When Ge on Mg's site in MgO in Fm-3m (charge 0, atom: Mg with 6 O at 2.01 to 2.11 Å, 4.3 Å from the defect) is calculated with r2SCAN ΔSCF (remark: such values missed their lab check, which had only other elements; the frozen core may make Mg's shifts 10 to 20% too large), the change in magnesium 2p binding energy from its perfect-crystal value is -0.24 eV, the initial-state contribution to the Mg 2p core-level shift relative to the perfect crystal is -0.15 eV and the final-state term of the Mg 2p CLS (referenced to the defect-free bulk) is -0.09 eV. We ran HSE06 ΔSCF on r2SCAN geometries on Mg on Zn's site next to Mg on Zn's site in wurtzite ZnO in P63mc (charge 0, atom: Mg with 4 O at 1.96 Å, part of the defect) (remark: such values missed their lab check, which had only other elements; the frozen core may make Mg's shifts 10 to 20% too large) and found that its Mg 2p core-level binding energy shift relative to substitutional Mg on the Zn site in charge state 0 is 0.01 eV.